Computed values

2H-tungsten diselenide (P63/mmc), substitutional Br on the Se site / DD-RSH-CAM / shortest Br–W bond length, q = +1: 2.57 Å / Br off-site displacement, q = +1: 0.05 Å / shortest Br–W bond length, q = 0: 2.60 Å / Br off-site displacement, q = 0: 0.12 Å